Computed values

Within G0W0@r²SCAN (with r²SCAN's spin-orbit coupling added), gallium arsenate [P6_222] is found to have a calculated least direct gap by G0W0 with spin-orbit coupling of 6.84 eV and a calculated excess of the least direct gap over the band gap by G0W0 with spin-orbit coupling of 0.08 eV. Within G0W0@r²SCAN (with r²SCAN's spin-orbit coupling added), palmierite-type Ba3Nb2O8 is found to have a calculated least direct gap by G0W0 with spin-orbit coupling of 6.80 eV and a calculated excess of the least direct gap over the band gap by G0W0 with spin-orbit coupling of 0.09 eV. Within G0W0@r²SCAN, Ca6N3ClF2 [P-3m1] is found to have a calculated least direct gap by G0W0 with spin-orbit coupling of 3.65 eV and a calculated excess of the least direct gap over the band gap by G0W0 with spin-orbit coupling of 0.00 eV.